First-principles data

cubic SrI₂ in Fm3̄m, No. 225
functional: DFT-r2SCAN
B0: 24 GPa

GaTe, sheet, on the lattice of GaSe
functional: HSE06@PBE
computed bandgap energy: 1.4 eV

tetragonal ZrHf₃C₂N₂ in I4/mmm, No. 139, (001) biaxial strain, ε∥ = -2.25%, ε⊥ = 0
functional: SevenNet-0 (machine-learned potential)
energy difference ΔE with respect to the unstrained lattice: 25.68 meV/atom
⟨σ∥⟩ (tension positive): -15.91 GPa

orthorhombic WTa in Cmmm, No. 65
functional: DFT-PBE
crystallographic density Dx: 17.77 g/cm³
mean nearest-neighbor separation: 2.793 angstrom
unit cell dimension a: 3.242 angstrom
unit-cell parameter b: 4.622 angstrom
lattice parameter c: 4.550 angstrom
⟨dNN⟩ (Ta site, 8-fold coordination): 2.808 angstrom